Crystal, Space group, Functional, Remark, Extinction coefficient at 589 nm
SnSe2, P63/mmc, DFT (LDA), doubtful, 1.879
NaIO3, Pmn2_1, GW (G₀W₀@r²SCAN), -, 0.000
SnCdSe2, Pmmn, rVV10, doubtful, 2.679